Crystal, Space group, Theory, Calculated band gap [eV]
Ti2GaB, P63/mmc, PBEsol, 0.00